HSE06 gives monoclinic Si5H10N2Te2 (C2/c, monoclinic) (at 6 GPa) a calculated E_gap of 2.73 eV.